Computed values

the gas-phase dissociative ionization e⁻ + TiF4(PH3) → TiF3(PH3)⁺ + F + 2 e⁻ by CCSD(T)//ωB97X-D3(BJ) (remark: not checked against measurements; some of this molecule's thresholds have a large triples correction) → thermochemical reaction threshold ΔE(0 K) 12.87 eV
gas-phase dissociative electron attachment e⁻ + SnCl2(OEt) → SnCl2 + OEt⁻ by CCSD(T)//ωB97X-D3(BJ) (remark: not checked against measurements) → thermochemical reaction threshold ΔE(0 K) -0.28 eV
gas-phase dissociative electron attachment e⁻ + Ni(dmae)2 → Ni(dmae) + dmae⁻, dmae: 2-dimethylaminoethoxo by PBE0-D3(BJ)//ωB97X-D3(BJ) (remark: not checked against measurements) → thermochemical reaction threshold ΔE(0 K) 2.63 eV
gas-phase DEA to AsCl2(hmds) forming AsCl2 + hmds⁻, hmds: bis(trimethylsilyl)amido by ωB97M-V//ωB97X-D3(BJ) (remark: not checked against measurements) → thermochemical reaction threshold ΔE(0 K) 0.60 eV
gas-phase dissociative electron attachment e⁻ + Pd(NH2)(acac) → Pd(NH2) + acac⁻, acac: acetylacetonato by r2SCAN-D4//ωB97X-D3(BJ) (remark: not checked against measurements) → thermochemical reaction threshold ΔE(0 K) 0.49 eV
gas-phase dissociative electron attachment e⁻ + AsMe2(OtBu) → AsMe(OtBu) + CH3⁻ by CCSD(T)//ωB97X-D3(BJ) (remark: not checked against measurements) → thermochemical reaction threshold ΔE(0 K) 2.64 eV
the gas-phase dissociative ionization e⁻ + Ni(CO)2(NCMe) → Ni(CO)(NCMe)⁺ + CO + 2 e⁻, NCMe: acetonitrile by r2SCAN-D4//ωB97X-D3(BJ) (remark: not checked against measurements) → thermochemical reaction threshold ΔE(0 K) 8.50 eV
gas-phase dissociative ionization e⁻ + ZnEt2(NH3) → ZnEt(NH3)⁺ + C2H5 + 2 e⁻ by CCSD(T)//ωB97X-D3(BJ) (remark: not checked against measurements) → thermochemical reaction threshold ΔE(0 K) 7.88 eV
gas-phase dissociative electron attachment e⁻ + GeMe3(NSi2H6) → GeMe2(NSi2H6) + CH3⁻ by CCSD(T)//ωB97X-D3(BJ) (remark: not checked against measurements) → thermochemical reaction threshold ΔE(0 K) 3.40 eV
gas-phase dissociative ionization e⁻ + Cu(nacnac)(N2) → Cu(N2)⁺ + nacnac + 2 e⁻, nacnac: N,N'-dimethyl-2,4-pentanediiminato by ωB97M-V//ωB97X-D3(BJ) (remark: not checked against measurements) → thermochemical reaction threshold ΔE(0 K) 10.65 eV
the gas-phase dissociative electron attachment e⁻ + Ti(SiH3)(NMe2)3 → Ti(NMe2)3 + SiH3⁻ by r2SCAN-D4//ωB97X-D3(BJ) (remark: not checked against measurements) → thermochemical reaction threshold ΔE(0 K) 1.19 eV
dissociative ionization of gaseous MgCl(NiPr2) to MgCl⁺ + NiPr2 + 2e⁻ by electron impact by ωB97M-V//ωB97X-D3(BJ) (remark: not checked against measurements) → thermochemical reaction threshold ΔE(0 K) 10.75 eV
the gas-phase ion-pair formation e⁻ + CoCp(C2Me2) → Co(C2Me2)⁺ + Cp⁻ + e⁻, C2Me2: 2-butyne by PBE0-D3(BJ)//ωB97X-D3(BJ) (remark: not checked against measurements; a ground state's spin is unsure) → thermochemical reaction threshold ΔE(0 K) 8.05 eV
gas-phase dissociative ionization e⁻ + Hf(CF3)(NMe2)3 → Hf(NMe2)3⁺ + CF3 + 2 e⁻ by B2GP-PLYP-D3(BJ)//ωB97X-D3(BJ) (remark: not checked against measurements) → thermochemical reaction threshold ΔE(0 K) 8.95 eV
gas-phase dissociative electron attachment e⁻ + TeCl(OtBu) → Te(OtBu) + Cl⁻ by CCSD(T)//ωB97X-D3(BJ) (remark: not checked against measurements) → thermochemical reaction threshold ΔE(0 K) -0.80 eV
gas-phase dissociative ionization e⁻ + TeCl(NHtBu) → TeCl + NHtBu⁺ (rearranged) + 2 e⁻ by CCSD(T)//ωB97X-D3(BJ) (remark: not checked against measurements) → thermochemical reaction threshold ΔE(0 K) 7.33 eV
the gas-phase dissociative electron attachment e⁻ + NbF4(OtBu) → NbF3(OtBu)⁻ + F by PBE0-D3(BJ)//ωB97X-D3(BJ) (remark: not checked against measurements) → thermochemical reaction threshold ΔE(0 K) 4.33 eV
gas-phase ion-pair formation e⁻ + AsMe2(NiPr2) → AsMe(NiPr2)⁺ + CH3⁻ + e⁻ by B2GP-PLYP-D3(BJ)//ωB97X-D3(BJ) (remark: not checked against measurements) → thermochemical reaction threshold ΔE(0 K) 8.56 eV
gas-phase dissociative ionization e⁻ + SbMe2(OiPr) → SbMe(OiPr) + CH3⁺ + 2 e⁻ by CCSD(T)//ωB97X-D3(BJ) (remark: not checked against measurements) → thermochemical reaction threshold ΔE(0 K) 12.31 eV
the gas-phase dissociative electron attachment e⁻ + AlCl2(iPr-amd) → AlCl2 + iPr-amd⁻, iPr-amd: N,N'-diisopropylacetamidinato by r2SCAN-D4//ωB97X-D3(BJ) (remark: not checked against measurements) → thermochemical reaction threshold ΔE(0 K) 3.40 eV
the gas-phase dissociative ionization e⁻ + HiPr-fmd → (CH3)2CHNHCHNC(CH3)2 + H⁺ + 2 e⁻, parent molecule: N,N'-diisopropylformamidine by CCSD(T)//ωB97X-D3(BJ) → thermochemical reaction threshold ΔE(0 K) 17.29 eV
gas-phase dissociative electron attachment e⁻ + TiCl3(hfac) → TiCl2(hfac) + Cl⁻, hfac: hexafluoroacetylacetonato by PBE0-D3(BJ)//ωB97X-D3(BJ) (remark: not checked against measurements) → thermochemical reaction threshold ΔE(0 K) -0.62 eV
gas-phase ion-pair formation e⁻ + NbCl5(NHMe2) → NbCl4(NHMe2)⁺ + Cl⁻ + e⁻ by PBE0-D3(BJ)//ωB97X-D3(BJ) (remark: not checked against measurements) → thermochemical reaction threshold ΔE(0 K) 6.56 eV
gas-phase ion-pair formation e⁻ + Co(C2Me2)(CO)2(NO) → Co(CO)2(NO)⁻ + MeC≡CMe⁺ + e⁻, C2Me2: 2-butyne by PBE0-D3(BJ)//ωB97X-D3(BJ) (remark: not checked against measurements) → thermochemical reaction threshold ΔE(0 K) 8.29 eV
gas-phase dissociative ionization e⁻ + B(NMe2) → B + NMe2⁺ (rearranged) + 2 e⁻ by PBE0-D3(BJ)//ωB97X-D3(BJ) (remark: not checked against measurements) → thermochemical reaction threshold ΔE(0 K) 10.99 eV
the gas-phase dissociative ionization e⁻ + La(NH2)(OiPr)2 → La(OiPr)2 + NH2⁺ + 2 e⁻ by B2GP-PLYP-D3(BJ)//ωB97X-D3(BJ) (remark: not checked against measurements) → thermochemical reaction threshold ΔE(0 K) 14.86 eV
gas-phase dissociative ionization e⁻ + PtHMe(cod) → PtHMe⁺ + cod + 2 e⁻, cod: 1,5-cyclooctadiene by ωB97M-V//ωB97X-D3(BJ) (remark: not checked against measurements) → thermochemical reaction threshold ΔE(0 K) 11.22 eV
ionizing electron–Cr(C2H4)(CO)5 collision producing Cr(CO)5 + C2H4⁺ + 2e in the gas phase by r2SCAN-D4//ωB97X-D3(BJ) (remark: not checked against measurements) → thermochemical reaction threshold ΔE(0 K) 11.40 eV
gas-phase fragmentation of TaCl4(NiPr2) into separated NiPr2⁺ (isomerized) and TaCl4⁻ ions by inelastic electron scattering by ωB97M-V//ωB97X-D3(BJ) (remark: not checked against measurements; a ground state's spin is unsure) → thermochemical reaction threshold ΔE(0 K) 5.87 eV
gas-phase dissociative ionization e⁻ + MgH(NEt2) → MgH⁺ + NEt2 + 2 e⁻ by r2SCAN-D4//ωB97X-D3(BJ) (remark: not checked against measurements) → thermochemical reaction threshold ΔE(0 K) 9.88 eV
gas-phase dissociative ionization e⁻ + WCl4(OiPr)2 → WCl3(OiPr)2 + Cl⁺ + 2 e⁻ by r2SCAN-D4//ωB97X-D3(BJ) (remark: not checked against measurements) → thermochemical reaction threshold ΔE(0 K) 15.96 eV
the gas-phase dissociative electron attachment e⁻ + Y(NCO)3 → Y(NCO)2⁻ + NCO by ωB97M-V//ωB97X-D3(BJ) (remark: not checked against measurements) → thermochemical reaction threshold ΔE(0 K) 3.67 eV